{"formula": "Pb₂SnZrO₆", "sg": "Fm3̄m, no. 225", "xc": "DFT-PBEsol", "remark": "doubtful: it includes the strain energy of another functional's geometry", "formation enthalpy [eV/atom]": -2.00}
{"formula": "MgMn₃Se₄", "sg": "P4̄m2, no. 115", "xc": "DFT-PBEsol", "formation enthalpy [eV/atom]": -0.54}